Simulation summary

Compound & Space group & Method & Cell volume per atom [Å³/atom] \\
\hline
InGa4AlN6 & Cm & r2SCAN+D3(BJ)-ATM & 11.8 \\